GeSe glass, reaction Ge-Ge + HF → Ge-F + H-Ge of one molecule with one Ge-Ge bond, search over bonds of this kind, lowest result | r²SCAN+rVV10 (remark: barely checked against measurements; a learned potential made the glass; probably about 0.2 eV too low, to judge by coupled cluster on molecules) | energy of the activated complex relative to the free gas and the bare glass: 0.55 eV
wurtzite ZnO (P63mc), C on O's site, net spin 3 μB at charge +1 and 2 μB at charge 0 | HISS (remark: one charge is never the lowest (negative U)) | offset ΔQ of the potential energy curve minima for charge states +1 and 0: 3.40 amu^½ Å | maximum ionic displacement between the +1 and 0 charge states: 0.19 Å
polar orthorhombic (Pca21) ZrO2 with Eu on 6.25% of the cation sites and compensating vacancies on 1.56% of the O sites, stress-free, one quasi-random Zr30Eu2O63 cell | r²SCAN+rVV10 | average Bader charge of Eu: 2.22 e | average Bader charge of Zr: 2.69 e | average Bader charge of O: -1.35 e
TaC (Fm-3m), interstitial Br, most stable site, Br takes a site of C and pushes that atom out, Br next to 6 C and 6 Ta, host C displaced off the lattice sites | DFT (r2SCAN) | Br LVM energy (lowest of 3 modes, fixed host): 29 meV | Br LVM energy (middle of 3 modes, fixed host): 31 meV | highest Br vibrational frequency ħω in the rigid-lattice approximation: 33 meV
planar-constrained hexagonal h-GaN with 8.33% of the cations replaced by Zn and 8.33% by Hf, εxx = εyy = -2% referred to the wurtzite phase's (0001) plane, one SQS realization, Ga40Zn4Hf4N48 | r²SCAN+rVV10 | average Bader charge of Ga: 1.68 e | average Bader charge of Zn: 1.10 e | average Bader charge of Hf: 2.36 e | average Bader charge of N: -1.69 e
[Fe(C3H2O4)(OH)(H2O)3]- (solvent: water), octahedral, quintet, ligand bound by 2 carboxyl O; ligand, in any protonation state: malonate | ωB97M-V/SMD//B3LYP-D4 with 12 explicit outer waters | total IAO charge of the explicit outer hydration shell: -0.31 e
rhombohedral aluminium oxide (No. 167), (10-14) cleavage, corundum-type structure, a cut that shares one atomic plane's atoms between the two sides, with O outermost on both sides | HSE06 on r²SCAN geometries (remark: not checked against measurements) | relaxed work of separation W_sep in the 1×1 surface cell (both surfaces combined): 4.42 J/m2
gas-phase dissociation IrCp(vtms) → IrCp + SiMe3(vinyl), vtms: vinyltrimethylsilane | B2GP-PLYP-D3(BJ)//ωB97X-D3(BJ) (remark: not checked against measurements) | BDE at 0 K: 3.75 eV
wurtzite aluminium nitride, complex of an Al vacancy defect and a N vacancy defect (Vac_{Al}–Vac_{N}), spin-polarized, total moment 0 μB at charge state +2 and 1 μB at charge state +1 | HISS (remark: the spin is unsure; may be a broken-symmetry spin state) | offset ΔQ of the potential energy curve minima for charge states +2 and +1: 1.27 amu^½ Å | maximum ionic displacement between the +2 and +1 charge states: 0.12 Å
interstitial Pd impurity in hydrogenated silicon carbonitride dielectric (amorphous SiCN:H, [H] = 39 at.%), q = 0, average of the lowest-energy sites of the cells | DFT (r2SCAN) (remark: this method missed its lab check; the glass is a bond-switching model) | d_min(Pd–X), X = any neighbouring atom: 1.69 Å
pristine TiN(100), ordered monolayer of the sulfonic acid C8H18O3S (R-SO3H → RSO3* + ½ H2, R = octyl), grafting density 4.48 molecules/nm², 2 per simulation cell | rev-vdW-DF2 (remark: this kind of calculation missed its lab check) | film thickness from the topmost atom of the uncoated substrate to the topmost atom of the monolayer, ignoring hydrogen: 11.0 Å
HCl-covered InP(110) (6.1 HCl/nm², initially bare), removal of one surface atom as InCl3(g), A = 1.47 nm² per surface cell | RPBE//r²SCAN+rVV10 (remark: not checked against measurements; a rebuilt layer, which a real surface needn't reach; an upper bound) | energy cost of removal at the easiest site found, with any ligands abstracted from the surface: 0.63 eV
TaCl on the Al-terminated (110) surface of Al3Ta precovered with 2.9 I/nm², lateral cell area: 1.4 nm² | rev-vdW-DF2 (remark: this method missed its lab check on clean surfaces; an adsorbed state may be short-lived) | formation energy (reference species: Ta(s), HCl(g), H2(g)): -0.71 eV | adsorption energy difference from the bare surface (positive if weaker): -0.52 eV
gas-phase ligand exchange PtH(MeCp)(CH3)2 + BH3 → PtH2(MeCp)(CH3) + BH2CH3 | transition-state theory with Eckart tunneling on PBE0-D3(BJ)//ωB97X-D3(BJ) (remark: not checked against measurements; a lower saddle may exist) | common logarithm of the high-pressure limiting rate coefficient in cm³ molecule⁻¹ s⁻¹ at 100 °C: -21.6 | common logarithm of the high-pressure limiting rate coefficient in cm³ molecule⁻¹ s⁻¹ at 200 °C: -19.9 | common logarithm of the high-pressure limiting rate coefficient in cm³ molecule⁻¹ s⁻¹ at 300 °C: -18.8 | common logarithm of the high-pressure limiting rate coefficient in cm³ molecule⁻¹ s⁻¹ at 400 °C: -17.9
reaction Ru(dmpd)2* → Ru(CH3C(CH)CHC(CH2)CH3)(dmpd)* + H* on Ru(10-15) precovered with 1.2 dmpd per nm², 1.69 nm² cell, dmpd: 2,4-dimethylpentadienyl | harmonic transition-state theory on rev-vdW-DF2 (remark: this method missed its lab check on clean surfaces' barriers; an adsorbed state may be short-lived; may be too fast, as any rise to the separated fragments isn't counted) | log10 k_fwd (s⁻¹) at 200 °C: 11.0 | log10 k_fwd (s⁻¹) at 300 °C: 11.4 | log10 k_fwd (s⁻¹) at 400 °C: 11.6
hydrogen interstitial (H_i) in a-In-Al-Zn-O with In:Al:Zn = 3:1:2, number of atoms: 154, sample index: 6, Fermi level: CBM, reference: ½H2 | HSE06 (relaxed in HSE06) (remark: a learned potential made the glass; not checked against measurements) | site-minimum formation energy, charge +1: -0.94 eV | defect formation energy at the lowest-energy site (q = -1, only the hydride counted for q = -1): 0.67 eV
gas-phase reaction of AlH(CH3)2 with (CH3)3CNH2 giving AlH((CH3)3CNH)(CH3) and CH4 | CCSD(T)//ωB97X-D3(BJ) | ΔrH(298 K): -102.5 kJ mol⁻¹
Si–Ge oxidation by ClO⁻(aq) in SiGe modeled as the Si(OH)3-GeH3 cluster, +3 explicit H2O, 1 M etchant, 1-step oxidation | ωB97M-V/SMD//B3LYP-D4 (remark: this method missed its lab check; the change with temperature is unreliable; only the oxidant's O transfer was searched, and its Cl transfer may be much faster; ωB97M-V's barriers for Ge and SiGe are far above those from measured etch rates) | ΔG‡ at 80 °C (maximum rise in G from the reactants or any prior minimum): 47.7 kJ mol⁻¹ | common logarithm of the transition-state theory (TST) rate per bond per second in 1 molar etchant at 80 °C: 5.8
monoclinic hafnium dioxide (No. 14), complex of a Zr-on-Hf substitution and N in an interstitial position (Zr_{Hf}–N_{i}), charge 0, spin 1/2, about C1 symmetry, nucleus: O with 3 Hf at 2.15 to 2.24 Å and 1 Zr at 2.27 Å, 2.76 Å from the atom with the most spin | r²SCAN on HSE06 geometries (remark: this charge is never the stable one) | ¹⁷O quadrupole coupling constant: -0.67 MHz | spin density integrated over the atom's Voronoi cell: 0.032 electrons
reaction Ni(CH2CHCH2)(Cp)* + H* → Ni(CH2CHCH2)* + CpH* on Si-terminated NiSi2(111) precovered with 5.2 H per nm², lateral cell area: 1.15 nm² | harmonic transition-state theory on r²SCAN+rVV10//rev-vdW-DF2 (remark: the same calculation in rev-vdW-DF2 missed its lab check on clean surfaces' barriers; the barrier may be too high, as the path starts above the reactants' lowest state; the barrier may be too low, as DFT didn't follow the whole path; a lower path may have been missed; DFT didn't follow the whole path; may be too fast, as any rise to the separated fragments isn't counted) | log10 of the forward rate constant in site⁻¹ s⁻¹ at 200 °C and unit coverages: -0.7 | log10 of the forward rate constant in site⁻¹ s⁻¹ at 300 °C and unit coverages: 1.8 | log10 of the forward rate constant in site⁻¹ s⁻¹ at 400 °C and unit coverages: 3.6
H/Ge(001)-(2×1), H-covered everywhere but the reaction site, reaction CH3* + H* → CH4(g) (recombinative desorption) at neighbouring atoms of two dimers in one row (Ge-CH3 and Ge-H), lateral cell area of 2.56 nm² | RPBE//r²SCAN+rVV10 (remark: r2SCAN+rVV10 missed its lab check on barriers) | activation energy: 2.29 eV | activation energy of the reverse reaction starting from the adsorbed products: 1.63 eV
β-Si3N4(0001) with 6.0 NH2 and 6.0 NH per nm², band of the Si-N stretch of NH2 bonded to Si (mixed with the motion of the slab's own bonds; 5 modes per cell) at the reacting site before the step N-H* + Hf(NEtMe)4 → N-Hf(NEtMe)3* + HNEtMe, 1.5 nm² cell | r²SCAN+rVV10 (remark: such values missed their lab check in r2SCAN+rVV10) | lower end of the band's harmonic frequency range: 824 cm⁻¹ | ω_harm (highest mode of the band): 848 cm⁻¹ | harmonic vibrational frequency for an electric field normal to the surface: 848 cm⁻¹ | harmonic frequency ω as probed by a surface-parallel IR field: 831 cm⁻¹
cubic Mo3Al (No. 223), Re-on-Al substitution (Re_{Al}), element-rich limits at μi = μi(pure element) or where a vacancy formation energy reaches zero, other compounds neglected | optB86b-vdW on r²SCAN geometries (remark: not checked against measurements) | Re impurity formation energy in the Mo-rich limit, referenced to bulk Re: 0.62 eV | Re impurity formation energy in the Al-rich limit, referenced to bulk Re: 1.53 eV
In-Ga-Zn oxide (amorphous, 1:1:2 metal atomic ratio), O atom (bonded to 1 Ga and 2 Zn; 3.80 Å from the defect) at interstitial H (charge +1; as a hydroxyl; nearest metals In at 2.7 Å, In at 2.8 Å, Zn at 2.9 Å, Zn at 2.9 Å and Ga at 3.1 Å) | HSE06 on r²SCAN geometries (remark: such values missed their lab check; a learned potential made the glass) | nuclear quadrupole coupling constant C_Q of ¹⁷O: 3.04 MHz
cubic scandium trialuminide (No. 221), random distribution of interstitial fluorine, N_defects/N_sites = 5.8/100, static ions, directional average | LDA + Kubo-Greenwood on PBEsol geometries (remark: not checked against measurements; the interstitials may not be on their most stable site) | ρ0: 66.7 μΩ·cm | specific residual resistivity of the defects ρ0/c: 12 μΩ cm per % of sites
conversion of adsorbed BH3 and adsorbed fluorine into adsorbed BH2 and adsorbed HF on Pt(111) | r²SCAN+rVV10//rev-vdW-DF2 (remark: not checked against measurements) | reaction energy with each species adsorbed separately: -0.51 eV
amorphous InGaO_x (In/Ga = 2/1), H atom (neighbours In at 1.80 Å (which has 5 O), In at 2.03 Å (5 O); nearest O at 2.66 and 2.69 Å) at an O vacancy holding one H (charge -1; as H on metal; the missing O was bonded to 2 In and 2 Ga; nearest metals In at 1.9 Å, Ga at 2.1 Å, In at 2.2 Å, Ga at 2.3 Å and Ga at 3.4 Å) | DFT (r2SCAN) (remark: such values missed their lab check, which had only other elements; a learned potential made the glass; it may ionize in a larger cell; metals trap two of the electrons, and in HSE06 such forms are almost never as stable as charge +1; includes a lasting rearrangement of the glass) | ²H QCC (C_Q): 0.074 MHz | asymmetry parameter of the nuclear quadrupole interaction: 0.07
amorphous Hf2Si2O5N2, one He atom, at one cell's bottleneck, in a ring of 2 Hf, 2 Si, 2 N and 2 O atoms, centred 1.84 Å from the nearest atom of the undisturbed glass, closest contact He to O 2.06 Å | r²SCAN on r²SCAN+rVV10 geometries (remark: not checked against measurements; a learned potential made the glass; a structure isn't fully relaxed) | percolation barrier for diffusion through the glass, measured from the deepest site: 1.58 eV
HF-mediated Zr–O bond scission in the ZrO2 model cluster Zr(OH)3-OZr(OH)3 in water, 1 further explicit water, [etchant] = 1 M, path with the metal binding the incoming group first | ωB97M-V/SMD//B3LYP-D4 (remark: this method missed its lab check; includes the metal's uptake of water; the metal may hold too few waters; forms with a further bridge, which can be much lower, were left out) | complexation free energy at 25 °C (reactant complex minus separated reactants): -16.0 kJ mol⁻¹ | G(TS1) − G(separated reactants) for Zr–F bond formation with H transfer at 25 °C: -11.1 kJ mol⁻¹ | ΔG of the first intermediate (bond unbroken, new non-aqua ligand on the metal) vs. separated reactants at 25 °C: -78.6 kJ mol⁻¹ | G(TS2) − G(separated reactants) for H transfer at 25 °C: -23.3 kJ mol⁻¹ | G(INT2) − G(separated reactants) at 25 °C (bond intact, new non-aqua ligand on the metal): -71.3 kJ mol⁻¹ | G_rel of the product complex (25 °C, reference: infinitely separated reactants): -31.5 kJ mol⁻¹
Pt at the coincidence interface of Ru(0001) with β-Si3N4(0001), interfacial solute density of one atom per 1.58 nm², 25:3 surface cells in coincidence at 30°, Si3N4 side strained by 2.6% and 2.6% | DFT-PBEsol (remark: the same calculation in r2SCAN missed its lab check; an idealized interface, with no sites tried inside the Si3N4; the fracture surfaces are metastable) | ΔW_sep per solute atom (Rice-Wang), solute on the Ru fracture surface, negative for embrittlement: -0.08 eV
amorphous SiO2 surface with 4.1 OH groups per square nanometer, reaction O-H* + O-Ti(C5Me5)(OMe)2* → (O)2Ti(C5Me5)(OMe)* + MeOH (later ligand exchange; following O-H* + Ti(C5Me5)(OMe)3 → O-Ti(C5Me5)(OMe)2* + MeOH; the grafted Ti is bonded to one O of the surface), lateral cell size 1.45 nm² | r²SCAN+rVV10 (remark: one patch of a glass that a learned potential made) | highest occupied level of the slab relative to the vacuum level before the reaction: -5.58 eV | slab LUMO energy relative to vacuum before the reaction step: -2.23 eV | change in the supercell dipole moment along the outward surface normal from the pre-reaction surface to the TS: 0.13 e Å | q_Hirshfeld(reacting H) at the TS: 0.09 e
RhAl (Pm-3m), Ar trapped at a vacancy of Al, Ar next to 8 Rh and 6 Al | DFT (r2SCAN) (remark: rough, from a coarse k-mesh) | defect relaxation volume: 10.4 Å³